We ran HSE06 on the (010) surface plane of Sc3AsTe2 (C2/c) (12.0 Å slab) and found that its work function φ is 3.31 eV.